r2SCAN gives tetragonal FePuC₂ (space group P4/nmm) an unscreened Drude plasma energy of 1.30 eV, a first (lowest) plasmon energy of 17.85 eV, a solar absorptance at zero transmittance of 47 %, a light transmittance τv of a 10 nm layer of 24 % and a mean imaginary part of the interband dielectric function from 800 to 2500 nm of 31.